Computed values

At the WC level, wurtzite ZnO (P63mc) shows a me* of 0.15 m_0. In experiments on ZnO (P63mc), the electron mass is 0.28 m_e (density-of-states).

At the PBEsol level, alpha-aluminium hydride (at 15 GPa) shows a me* of 0.33 m_0.

At the GLLB-SC level, cubic Sr3CaS4 (Pm-3m) shows a me* of 0.44 m_0.

At the PBE+D3 level, cubic NaLi3I4 (Pm-3m) shows a me* of 0.31 m_0.